Simulation summary

At the HSE06 level, PdCu2Al3 in P4/mmm (+0.8% biaxial strain in the (001) plane) shows a density of states N(E) averaged over approximately EF ± 0.2 eV of 0.178 states/eV per atom.

At the rev-vdW-DF2 level, Pt2Se4Te2Ti in Cm, #8 (constrained to the ZrPt2Se4Te2 lattice) shows a density of states N(E) averaged over approximately EF ± 0.2 eV of 0.302 states/eV per atom.

At the r2SCAN level, BaHgSnSr in F-43m, #216 shows a formation energy per atom of -0.75 eV atom⁻¹.

At the HSE06 level, CrCuS3Sr in P2_1/m, #11 (AFM ↑↓↑↓) shows a magnetization M of 0.00 μ_B/atom.